First-principles data

Cd4TeSe3 in Pmm2; HSE06; theoretical band gap: 1.28 eV
Na2BiCu4O8 in P21/c; r²SCAN; theoretical band gap: 0.00 eV
CoNi3As4 in Pmma; r²SCAN; theoretical band gap: 0.00 eV
K4Na14Ba9O18 in C2/m; HSE06; theoretical band gap: 3.96 eV
LiY7Cu16O32 in P1; HSE06; theoretical band gap: 1.69 eV
Rh4AuSb12 in Im-3; r²SCAN; theoretical band gap: 0.00 eV
Zn12Sn5Si7N24 in P1; r²SCAN; theoretical band gap: 2.20 eV
GdTiO3 in Pnma; HSE06; theoretical band gap: 2.00 eV